Ge7Si7C2 [P1], N substituting for C (next to 4 Si), 1 in 4 by PBEsol -> substitution energy -1.6 eV
Cu3AsSe4 [I-42m, tetragonal], Be-on-Cu substitution (site 1 of 2), 1 out of 12 by TM (remark: doubtful: it includes the strain energy of another functional's geometry) -> substitution energy -0.8 eV
MgSc3N [P1, triclinic], As-on-N substitution (site 2 of 2), 1 out of 6 by LDA (remark: doubtful: it includes the strain energy of another functional's geometry) -> substitution energy 3.5 eV
TiZn [P4/mmm], Mn substituting for Ti, 1 in 16 by PBEsol -> substitution energy 0.7 eV
CaIrFeGe2 [I-4m2, tetragonal], Ba-on-Ca substitution, 1 out of 5 by HSE06 -> substitution energy 0.9 eV
ThSi2-type yttrium disilicide, Rh-on-Si substitution, 1 out of 20 by r²SCAN+SOC (remark: doubtful: it includes the strain energy of another functional's geometry) -> substitution energy -3.1 eV
W [Pm-3n], Pb substituting for W (12-fold site), 1 in 32 by GAM (remark: doubtful: it includes the strain energy of another functional's geometry) -> substitution energy 3.7 eV
HfZr2TiN4 [P4mm, tetragonal], W-on-Zr substitution (site 1 of 2), 1 out of 8 by r²SCAN+D3(BJ)+SOC (remark: doubtful: it includes the strain energy of another functional's geometry) -> substitution energy 3.9 eV
Ba3YSb3 [C2/c, monoclinic], Ca-on-Ba substitution (4-fold site), 1 out of 12 by LDA (remark: doubtful: it includes the strain energy of another functional's geometry) -> substitution energy 0.3 eV
chalcopyrite MgSiP2 [I-42d], Sc substituting for Mg, 1 in 16 by r²SCAN+D3(BJ) -> substitution energy 0.2 eV
perovskite YGaO3, Zn-on-Ga substitution, 1 out of 8 by r2SCAN -> substitution energy 3.1 eV
Cu3AsS4 [I-42m, tetragonal], Na-on-As substitution, 1 out of 4 by PET-OMat-S (machine-learned potential) -> substitution energy 0.2 eV